1. AgAu in P4/mmm, 1 + 1 superlattice: PW91 volume 18 Å³ per atom
2. KLaBi in Imm2: PBEsol unit-cell edge length a 4.734 Å, unit-cell edge length b 5.187 Å, c-axis length 17.77 Å, density 5.889 g/cm³, mean NN distance 3.351 Å, average distance d_avg from Bi to the 9 nearest atoms 3.500 Å